DFT results

Q: What does hybrid DFT (HSE06) give for the Co2Ga2Y (100) surface (space group I4/mmm) (4.0 Å slab) (remark: doubtful: it includes the strain energy of another functional's geometry)?
A: The surface energy is 1.11 J/m².

Q: What does hybrid DFT (HSE06) give for the C3Si2Ti (010) surface (space group Imm2) (9.6 Å slab)?
A: The surface energy is 2.48 J/m².

Task: estimate the MACE-MPA-0 (machine-learned potential) result for the Al6CuNiPt2 (11-20) surface (space group P3m1) (4.1 Å slab).
Answer: surface energy 1.27 J/m²

Task: estimate the DFT (r2SCAN) result for the (100) surface of Na2LiPSe4 (space group I-4) (14.2 Å film).
Answer: surface energy 0.23 J/m²